1. AlGa3B4N8 [#156], Si replacing B (site 2 of 4), x_Si = 25%: TASK (remark: doubtful) net μ_spin per cell 0.980 μB
2. AuMg2Sr [#63]: MACE-MPA-0 (machine-learned potential) formation energy per atom -0.5 eV atom⁻¹